Simulation summary

rev-vdW-DF2 run on a-SiO2 (4.1 OH/nm²), band of the bend of OH bonded to Si (the lower in wavenumber of 2 such; 2 modes per cell) at the reacting site before the step O-H* + O-HfCl3* → (O)2HfCl2* + HCl (earlier: HfCl4 binds at O-H and loses Cl as HCl), computational cell 1.5 nm² in area (remark: not checked against measurements; one small patch, and a learned potential made the glass) finished: infrared intensity (per cell, field normal to the surface) = 21 km/mol
rev-vdW-DF2 run on otherwise H-covered Si(110), band of the bend of SiH bonded to Ge and two Si (2 modes per cell) beside the reacting site before the step PH3(g) → PH2* + H* (at two bonded surface atoms (bare Ge and bare Ge)), 1.3 nm² cell (remark: not checked against measurements) finished: infrared intensity (per cell, field normal to the surface) = 2.0 km/mol